{"compound": "rhombohedral As10Te3", "space_group": "R-3m, #166", "system": "neutral antisite arsenic on the tellurium sublattice (As(Te)) (3-fold site), 52-atom cell", "method": "r2SCAN+D3(BJ)", "density of states within about 0.4 eV of the Fermi level [states/eV per atom]": 0.150}
{"compound": "tetragonal SrZn2P2(100) surface", "space_group": "I4/mmm, #139", "system": "11.7 Å film", "method": "r2SCAN meta-GGA", "electron affinity [eV]": 3.37}
{"compound": "zinc aluminate spinel", "system": "vanadium-on-aluminum substitution, 1 in 8", "method": "HSE06 hybrid DFT", "lattice constant a [Å]": 8.125, "mean distance from the doped site to its 6 nearest neighbours [Å]": 2.002, "change in volume per atom [%]": 1.656}
{"compound": "monoclinic NaCoNi2O6(010) surface", "space_group": "C2/m, #12", "system": "12.5 Å film", "method": "HSE12s", "ionization energy [eV]": 7.37}
{"compound": "MgIn7La4Pt2Li2", "space_group": "P1", "method": "HSEsol", "remark": "doubtful: it includes the strain energy of another functional's geometry", "energy of mixing from Mg4La2PtLi and In4La2PtLi in the Amm2 structure [meV/atom]": -10.80}
{"compound": "hexagonal Hf4AuGaN2(11-20) surface", "space_group": "P-6m2, #187", "system": "8.0 Å film", "method": "r2SCAN meta-GGA", "surface energy [J/m2]": 2.02}
{"compound": "tetragonal Sr2Pd4GeBi3", "space_group": "P-4m2, #115", "system": "neutral palladium vacancy defect (Vac(Pd)) (site 2 of 3), 30-atom cell", "method": "r2SCAN meta-GGA", "density of states within about 0.4 eV of the Fermi level [states/eV per atom]": 0.501}
{"compound": "monoclinic Si8CGe7", "space_group": "Pm, #6", "system": "gallium-on-silicon substitution (Ga(Si)) (site 4 of 8), 6.25% Ga", "method": "HSEsol", "density of states within about 0.4 eV of the Fermi level [states/eV per atom]": 0.104}
{"compound": "Hf2PdSi2", "space_group": "C2/m", "system": "(100) surface, 13.4 Å film", "method": "DFT (PBEsol)", "density of states within about 0.2 eV of the Fermi level [states/eV per atom]": 0.486}
{"compound": "RbNiBr3", "space_group": "P63/mmc", "system": "(11-20) surface, 7.2 Å film", "method": "PBEsol+DMFT", "remark": "not the ground state", "theoretical band gap [eV]": 4.55}
{"compound": "Cu2O3", "space_group": "Fdd2", "system": "(010) surface, 5.9 Å film", "method": "HSE06 hybrid DFT", "ionization energy [eV]": 7.84}
{"compound": "tetragonal VW2Si6(110) surface", "space_group": "I4/mmm, #139", "system": "6.7 Å film", "method": "optB88-vdW", "work function [eV]": 4.55}